Calculated properties

| Compound | Symmetry | System | Theory | Remark | Result |
|---|---|---|---|---|---|
| tetragonal Ta₆AlBi | P4/mmm | - | DFT-r2SCAN | - | formation energy -0.06 eV/atom |
| cubic potassium orthovanadate (K₃VO₄) | P2₁3 | - | r²SCAN+U | - | theoretical band gap 4.52 eV |
| Ga2Si2O7 | C2/c | carriers: electrons | DFT-HSE06 | - | electron mass in HSE06, in the lightest direction 0.38 mₑ; electron mass in HSE06, in the heaviest direction 0.47 mₑ; assured density-of-states mass of the electrons in HSE06 0.41 mₑ; complexity factor of the electrons in HSE06 1; assured complexity factor of the electrons in HSE06 1; least vertical distance from the electrons' band to the next, near its edge, in HSE06 2.01 eV |
| hexagonal Pa₂CuAu₃ | P6/mmm | - | DFT-r2SCAN | - | shear modulus 61 GPa; Young's modulus 159 GPa |
| cubic Ba₄As₃ | I-43d | - | DFT-PBEsol | - | net magnetic moment 0.00 μB/atom |
| rhombohedral Ru₄Zn₂Si₃ | R-3m | - | DFT-r2SCAN | - | net magnetic moment 0.00 μB/atom |
| (01-12)-oriented trigonal Sc₃CSe₂ surface | P-3m1 | - | DFT-r2SCAN | on (01−12), N next to Sc, H to C and Sc | barrier to splitting adsorbed NH3 in r2SCAN 0.64 eV; transition-state energy for splitting NH3 in r2SCAN -0.34 eV |
| (0001)-oriented rhombohedral CuBe₃Zn₂ surface | R-3m | - | RPBE | - | adsorption energy of Cl by RPBE -1.67 eV; adsorption energy of OH by RPBE -1.76 eV; adsorption energy of Cl less that of OH by RPBE 0.09 eV |